According to r2SCAN+rVV10, a gain peak (mostly the umbrella of CH3 bonded to Si) in the infrared difference spectrum (after less before, reacting groups only, field normal to the surface, 20 cm-1 line width) of the step SiH3CH3(g) → SiH2CH3* + H* (at neighbouring atoms of two dimers in one row (bare Ge and bare Ge)) on bare Si(001)-2×1 (2.4 nm² per periodic cell) (remark: not checked against measurements; the product may have lower forms) has an IR intensity increase ΔI per cell, as one line of the same peak height of 2.1 km/mol. According to r2SCAN+rVV10, a gain peak (mostly the symmetric C-H stretch of CH3 bonded to O) in the infrared difference spectrum (after less before, reacting groups only, field normal to the surface, 20 cm-1 line width) of the step Hf-O-H* + Ti(OMe)4 → Hf-O-Ti(OMe)3* + MeOH (earlier: HfCl4 binds at O-H and loses Cl as HCl, then H2O replaces the grafted group's Cl with OH, releasing HCl (three times)) on α-cristobalite SiO2(101) with 4.9 single silanols per nm² (1.6 nm² cell) (remark: not checked against measurements; the product may have lower forms) has an IR intensity increase ΔI per cell, as one line of the same peak height of 41 km/mol.